Q: What does r2SCAN0 give for AlAuS2 in R-3m, rhombohedral ((0001) plane strained biaxially by -1%)?
A: The calculated energy gap is 3.40 eV.

Task: estimate the MS0 result for PbAg2I4 in C2/m, monoclinic.
Answer: calculated energy gap 2.40 eV

Task: estimate the HSE06 result for Ag2S3 in Fdd2.
Answer: calculated energy gap 0.00 eV

Q: What does LDA give for Zn3Au2Pt in P4/mmm, tetragonal (lattice fixed to that of NiAu2Zn3)?
A: The calculated energy gap is 0.00 eV.

Q: What does HSE12 give for Sn2Ti3S5Se5 in P3m1, trigonal (pressure: 6 GPa) (remark: doubtful)?
A: The calculated energy gap is 0.29 eV.

Task: estimate the HISS result for Mo3Ta3Sb2 in R32, rhombohedral.
Answer: calculated energy gap 0.00 eV

Q: What does PBE0-1/3 give for Li4AgNBr2 in R-3m, rhombohedral (lattice fixed to that of NaLi4NBr2)?
A: The calculated energy gap is 2.85 eV.

Q: What does r²SCAN give for CsIF6 in R-3, rhombohedral ((10-10) plane strained biaxially by -1%)?
A: The calculated energy gap is 4.39 eV.

Q: What does PBEsol give for MgCd5S3Se3 in P3m1?
A: The calculated energy gap is 0.86 eV.

Q: What does HSE06 give for Nb2TiN in P4/nmm, tetragonal?
A: The calculated energy gap is 0.00 eV.

Task: estimate the HSE06 result for Mo2NbCN2 in Amm2, orthorhombic.
Answer: calculated energy gap 0.00 eV

Task: estimate the DD-RSH-CAM result for ordered Mg0.5Hg0.5S in Cm, monoclinic.
Answer: calculated energy gap 2.62 eV